[MACE-MPA-0 (machine-learned potential)] rhombohedral In2AlGaO6 (#146): B_0 = 168 GPa